DFT results

tetragonal CsTlClI(110) slab in #99, film 10.5 angstroms in thickness by PET-MAD-S 1.6 (machine-learned potential) → surface energy 0.1 J/m²
NbP in I41md, (110) surface, 5.9 Å film by WC (remark: doubtful: it includes the strain energy of another functional's geometry) → surface energy 2.4 J/m²
orthorhombic Zn2Al3(010) slab in #71, film 7.1 angstroms in thickness by PBEsol → surface energy 1.0 J/m²
orthorhombic Hf2CN(010) slab in #59, film 4.5 angstroms in thickness by PBEsol → surface energy 2.0 J/m²